Computed values

compound & case & theory & remark & isotropic part of the ¹³⁹La hyperfine tensor [MHz] & axial component T of the ¹³⁹La A-tensor (A∥ = a_iso + 2T) [MHz] \\
\hline
hexagonal lanthanum sesquioxide & Vac_O–N_O pair, charge 0, spin 1/2, on the O site with 6 La at a mean 2.73 Å and the O site with 4 La at a mean 2.39 Å, about Cs symmetry, nucleus: La with 6 O at 2.30 to 2.71 Å, 3.91 Å from the atom with the most spin, mean of 2 alike & PBEsol on HSE06 geometries & the isotropic part lacks core polarization & 154 & 22.2 \\